Simulation summary

formula & space group & functional & remark & result \\
\hline
Bi$_{2}$S$_{2}$Se & R-3m & mBJ & doubtful & harmonic mean of the directional hole effective masses 1.639 m_e \\
Rb$_{3}$ScBr$_{6}$ (rubidium scandium bromide) & R-3 & DFT-PBEsol & doubtful & harmonic mean of the directional hole effective masses 4.034 m_e \\
RaMgSbH & P3m1 & mTASK & doubtful & harmonic mean of the directional hole effective masses 0.485 m_e \\
LiSrAs & P63/mmc & DFT-PBEsol & - & harmonic mean of the directional hole effective masses 0.200 m_e \\
Ba$_{3}$SrSSe$_{3}$ & Pmmm & DFT-PBEsol & - & harmonic mean of the directional hole effective masses 0.475 m_e; G$_{VRH}$ 24.78 GPa; Hill-averaged Young's modulus 62.33 GPa; Γ-point frequency of the computational cell's topmost phonon branch 188.8 1/cm; mixing enthalpy with respect to Pmmm Ba$_{4}$SSe$_{3}$ and Pmmm Sr$_{4}$SSe$_{3}$ 9.100 meV/atom; VRH Poisson's ratio 0.258 \\
YAgTeSe & Cmm2 & TASK & - & harmonic mean of the directional hole effective masses 0.510 m_e \\
Cd$_{3}$Zn$_{5}$S$_{6}$Se$_{2}$ & P3m1 & DFT-r2SCAN & - & harmonic mean of the directional hole effective masses 0.466 m_e \\
Al$_{2}$InB$_{2}$As$_{5}$ & Cm & DFT-r2SCAN & - & harmonic mean of the directional hole effective masses 0.319 m_e; Γ-point frequency of the computational cell's topmost phonon branch 597.6 1/cm; mixing enthalpy with respect to Imm2 Al$_{3}$B$_{2}$As$_{5}$ and Imm2 In$_{3}$B$_{2}$As$_{5}$ 6.828 meV/atom \\